Simulation summary

| formula | symmetry | system | method | remark | result |
|---|---|---|---|---|---|
| bare surface of noncrystalline Al2O3 | - | etch step CF3I(g) → CF3 (on 1 O) + I (on 1 Al), with the surface's O-Al and O-Al formed, and O-Al parted (CF3I breaking its C-I bond), 1.11 nm² cell | HSE06-D3(BJ)//r²SCAN+rVV10 | not checked against measurements; one patch of a glass that a learned potential made | energy change on adsorption of the intact reactant (negative if bound) -0.60 eV; energy of reaction (infinitely separated reactants to product) -1.94 eV |
| the gas-phase dissociation RuH(iPr-amd)(CO)2⁺ → Ru(iPr-amd)(CO)2 + H⁺ | - | iPr-amd: N,N'-diisopropylacetamidinato | ωB97M-V//ωB97X-D3(BJ) | not checked against measurements | ΔE_diss(0 K) 9.24 eV |
| adsorbate-free Ge(100) with buckled Ge-Ge dimers in a p(2×2) arrangement | - | C atom (in CH3; bonded to 3 H, and to Ge of the surface) of the adsorbed product of the step AlMe2(OiPr) → AlMe(OiPr)* + Me*, coverage 0.78 per nm² | HSE06 ΔSCF on r²SCAN+rVV10 geometries | its lab check passed, but had no case like this; the product may have lower forms | C 1s core ionization energy (relative to the vacuum level of the surface with no adsorbate, calibrated using one experimental peak) 288.61 eV |
| the gas-phase reaction CoCp2 + Si(NH2)4 → Co(NH2)Cp + Si(NH2)3(cyclo[CHCHCHCHCH]) | - | second reactant: a molecular model of an amino group; surface modeled: silicon nitride | transition-state theory with Eckart tunneling on ωB97M-V//ωB97X-D3(BJ) | not checked against measurements; another of the model's groups binds in the highest saddle, which may lie too low; needs a change of spin, so may be far slower; a path in another spin may be far faster | log10 of the reaction probability per collision at 100 °C, quartet path, high-pressure limit -22.3; log10 of the reaction probability per collision at 200 °C, quartet path, high-pressure limit -18.8; log10 of the reaction probability per collision at 300 °C, quartet path, high-pressure limit -16.5; log10 of the reaction probability per collision at 400 °C, quartet path, high-pressure limit -15.0 |
| cubic BN (F-43m) containing 2.7×10²¹ cm⁻³ substitutional Mg on B sites (3.12% site fraction) | - | periodic array of neutral dopants, at the undoped r2SCAN lattice, no spin-orbit coupling | r2SCAN | not checked against measurements; its carriers are neither clearly free nor bound | magnetic moment per dopant atom 0.93 μB; on-site magnetic moment of magnesium 0.03 μB; magnetic moment on the atoms neighboring Mg 0.35 μB |
| baddeleyite-type hafnia | - | F_O–Lu_Hf, charge +1, spin 1/2, on the O site with 3 Hf at a mean 2.08 Å, about C1 symmetry, nucleus: Hf with 7 O at 2.06 to 2.18 Å, 2.13 Å from the atom with the most spin | HSE06 | the isotropic part lacks core polarization | ¹⁷⁷Hf A-tensor eigenvalue of smallest magnitude -18.8 MHz; ¹⁷⁷Hf principal hyperfine coupling constant (middle by magnitude) -20.9 MHz; hafnium-177 hyperfine interaction tensor eigenvalue farthest from zero -21.8 MHz |
| HF-induced cleavage of the Si-C bond of Si(OH)3-C6H5 in water (cluster model of an as-deposited or plasma-treated low-k film) | - | 3 further explicit waters, etchant at 1 mol/L, direct path with no adduct | B3LYP-D4/C-PCM | this method missed its lab check | Gibbs free energy at 25 °C of the upper point relative to the lower point (points taken from the ωB97M-V barrier) 111.0 kJ mol⁻¹ |
| HZO | #7 | C_O–H_i, on the O site with 1 Hf + 2 Zr neighbours at a mean 2.11 Å, net spin 0 μB at charge +1 and 1 μB at charge 0 | r2SCAN | one charge is never the lowest (negative U) | mass-weighted atomic displacement between the relaxed +1 and 0 charge states 4.64 amu^½ Å; largest atomic displacement between the +1 and 0 charge states 0.66 Å |
| the reaction Zr(CH3CH(CH2)CH3)Cl3* → ZrCl3* + CH3CH(CH2)CH3* on D023-ZrAl3(110) | - | - | non-spin-polarized r²SCAN+rVV10//rev-vdW-DF2 | the same calculation in rev-vdW-DF2 missed its lab check; these minima needn't be the lowest | forward reaction barrier relative to the local minimum directly before the TS 0.613 eV; barrier of the reverse reaction from the nearest minimum on the product side of the transition state -0.007 eV |
| tetragonal BTO | #99 | Rh_Ba defect | HSE06 | the perfect host is probably unstable at 0 K | q_min (lowest stable charge state) -1 e |
| a single Ru adatom at a B step (with a triangular microfacet) of Os(0001) | - | - | transition-state theory on RPBE with r²SCAN+rVV10's prefactor | the same calculation in r2SCAN+rVV10 missed its lab check on barriers; functionals disagree on its spin | on-terrace surface-diffusion hopping rate per path at 25 °C 140 s⁻¹; on-terrace surface-diffusion hopping rate per path at 100 °C 16000 s⁻¹; on-terrace surface-diffusion hopping rate per path at 250 °C 3.9e+06 s⁻¹; on-terrace surface-diffusion hopping rate per path at 400 °C 8.1e+07 s⁻¹ |
| elementary step Hf(NH2)I3* → Hf(NH)I3* + H* at the Hf/N-terminated (100) surface of HfN | - | - | harmonic transition-state theory on rev-vdW-DF2 | this method missed its lab check on barriers | decadic logarithm of the forward rate coefficient in s⁻¹ at 200 °C 0.5; decadic logarithm of the forward rate coefficient in s⁻¹ at 300 °C 2.7; decadic logarithm of the forward rate coefficient in s⁻¹ at 400 °C 4.3; base-10 logarithm of the per-site reverse rate constant in s⁻¹ at 300 °C and unit coverages -1.5 |
| monoclinic zirconium dioxide | - | Ga_Zr defect, charge +2, spin 3/2, about C1 symmetry, nucleus: O with 1 Ga at 2.17 Å and 2 Zr at 2.29 to 2.36 Å, with the most spin | DD-PBE0 on HSE06 geometries | a lower, rearranged state exists | isotropic part of the ¹⁷O hyperfine tensor -16.0 MHz; ¹⁷O anisotropic HFCC A_aniso (A∥ = A_iso + 2A_aniso) -41.8 MHz; electric quadrupole interaction constant eQV_zz/h of O-17 -13.7 MHz; Voronoi spin population of the atom 0.913 electrons |
| additional F atom in a-TaC | - | in one cell, at the most stable site, with nearby atoms Ta 2.12, Ta 2.15, Ta 2.63 Å away, without zero-point energy | PBEsol on rescaled r²SCAN geometries | not checked against measurements; the glass itself settled at a site, which makes this unsure; a most stable site has a host atom moved to another place, and a lower one may have been missed; a learned potential made the glass | solution energy E_sol at the lowest-energy site (per atom, referenced to F2 gas) -4.15 eV |
| elementary step cyclo[CH(CH3)CH2CH2CH2CH2]* → cyclo[C(CH3)CH2CH2CH2CH2]* + H* on ScSi(010) (Sc/Si termination, lattice parameters c < a < b) | - | - | optB88-vdW//rev-vdW-DF2 | the same calculation in rev-vdW-DF2 missed its lab check | forward activation barrier from the adsorbed reactant 1.14 eV; transition-state energy referenced to the vapour-phase reactant 0.39 eV |
| fluorinated anatase TiO2 (101) with 5.2 terminal F per nm² plus 5.2 bridging F per nm² | - | surface F atom (bonded to Ti, and to Hf of the adsorbate; level with the adsorbate-free surface's top heavy atom) beside intact adsorbed HfCl4, coverage 0.86 per nm² | r²SCAN+rVV10 | - | d(F–Ti) 1.82 Å; surface–adsorbate F–Hf bond length 2.37 Å |